Calculated properties

When monoclinic AlSbSe (Cm) is calculated with r2SCAN+rVV10, the mean distance between the aluminum site and the 4 closest atoms is 2.504 Å. When monoclinic In₂AlPAs₂ (Pm) is calculated with r2SCAN, the mean distance between the aluminum site and the 4 closest atoms is 2.479 Å. When monoclinic Al₂Se₃S₂ (Cm) is calculated with r2SCAN+D3(BJ), the mean distance between the aluminum site and the 4 closest atoms is 2.355 Å. When monoclinic CuHgAlTe₃ (Cm) is calculated with r2SCAN, the mean distance between the aluminum site and the 4 closest atoms is 2.655 Å. When monoclinic AlSiGe₂C₃N (Pm) is calculated with HSE06, the mean distance between the aluminum site and the 4 closest atoms is 1.963 Å. When monoclinic ordered AlGeTe₀.₇₅S₀.₂₅ (Pm) is calculated with r2SCAN+D3(BJ), the mean distance between the aluminum site and the 4 closest atoms is 2.548 Å. When Al4AsP3S8Se8 (C2) is calculated with r2SCAN, the mean distance between the aluminum site and the 4 closest atoms is 2.338 Å. When monoclinic Al₃TeSe₂ (C2/m) is calculated with HSE06+D3, the mean distance between the aluminum site and the 4 closest atoms is 2.528 Å. When monoclinic AlGeTe₃ (P2₁/m) is calculated with PBEsol, the mean distance between the aluminum site and the 4 closest atoms is 2.646 Å.